Simulation summary

| Compound | Case | Functional | Remark | Result |
|---|---|---|---|---|
| a-InGaZnO4 (cooling rate 3 K/ps) | O atom (bonded to 2 In, 1 Ga and 1 Zn; 3.16 Å from the defect) at an O vacancy (charge 0; the missing O was bonded to 3 In; nearest metals In at 1.7 Å, In at 2.1 Å, In at 2.4 Å, Ga at 2.9 Å and Ga at 3.5 Å) | r2SCAN | such values missed their lab check; a learned potential made the glass; the sign means little, as η is near 1 | quadrupole coupling C_Q of ¹⁷O -1.57 MHz; field-gradient asymmetry η 0.98 |
| amorphous 2:1:1 indium-gallium-zinc oxide | O atom (bonded to 1 In, 1 Ga and 1 Zn; 4.00 Å from the defect) at interstitial H (charge -1; as a hydroxyl; nearest metals Ga at 2.4 Å, In at 2.5 Å, In at 2.6 Å, Zn at 2.7 Å and In at 3.0 Å) | r2SCAN | such values missed their lab check; a learned potential made the glass; it may ionize in a larger cell; metals trap two of the electrons, and in HSE06 such forms are almost never as stable as charge +1; the sign means little, as η is near 1 | quadrupole coupling C_Q of ¹⁷O -4.72 MHz; field-gradient asymmetry η 0.95 |
| amorphous 1:2:1 indium-gallium-zinc oxide | O atom (bonded to 1 In, 1 Ga and 2 Zn; 3.21 Å from the defect) at interstitial H (charge -1; as a hydroxyl; nearest metals Ga at 2.4 Å, In at 2.5 Å, Ga at 2.8 Å, Ga at 2.9 Å and In at 3.0 Å) | HSE06 on r2SCAN geometries | such values missed their lab check; a learned potential made the glass; it may ionize in a larger cell; metals trap two of the electrons, and in HSE06 such forms are almost never as stable as charge +1; includes a lasting rearrangement of the glass | quadrupole coupling C_Q of ¹⁷O 2.39 MHz |